First-principles data

When Mg2CrTiN4 in P2/m, monoclinic is calculated with DFT-r2SCAN, the average interband ε₂ between 800 and 2500 nm is 10.
We ran r2SCAN+rVV10 on Sc6GaTe5 in C2/m, monoclinic and found that its average interband ε₂ between 800 and 2500 nm is 8.8.
When Sr3Sc2ZrAs6 in C2/m, monoclinic is calculated with r2SCAN+rVV10, the average interband ε₂ between 800 and 2500 nm is 13.
When Ca3Hf2ZrAs6 in C2/m, monoclinic is calculated with DFT-r2SCAN, the average interband ε₂ between 800 and 2500 nm is 9.2.
When Sc4NiSi8 in Pmm2, orthorhombic is calculated with DFT-r2SCAN, the average interband ε₂ between 800 and 2500 nm is 34.
We ran DFT-r2SCAN on Zr2Ni3Si4 in Cmce, orthorhombic and found that its average interband ε₂ between 800 and 2500 nm is 33.
When CaRh2GeSi in I4mm, tetragonal is calculated with DFT-r2SCAN, the average interband ε₂ between 800 and 2500 nm is 23.
We ran DFT-r2SCAN on Mg2AgZn3 in Fmmm, orthorhombic and found that its average interband ε₂ between 800 and 2500 nm is 48.
When Pt4AuZn in P4/mmm is calculated with DFT-r2SCAN, the average interband ε₂ between 800 and 2500 nm is 40.
When IrPt2Ga8 in C2/m, monoclinic is calculated with DFT-r2SCAN, the average interband ε₂ between 800 and 2500 nm is 41.
When Sr2IrB10 in Pbam, orthorhombic is calculated with DFT-r2SCAN, the average interband ε₂ between 800 and 2500 nm is 8.5.
We ran DFT-r2SCAN on Sc3Cu3GeSi2 in P-62m and found that its average interband ε₂ between 800 and 2500 nm is 24.
We ran DFT-r2SCAN on CoIn2 in P4/mmm, tetragonal and found that its average interband ε₂ between 800 and 2500 nm is 16.
We ran DFT-r2SCAN on ScAu5 in P-62m and found that its average interband ε₂ between 800 and 2500 nm is 26.
When Ag5Au5Sn2 in C2/m is calculated with DFT-r2SCAN, the average interband ε₂ between 800 and 2500 nm is 51.
When ScIrGaAl4 in P4/mmm, tetragonal is calculated with DFT-r2SCAN, the average interband ε₂ between 800 and 2500 nm is 23.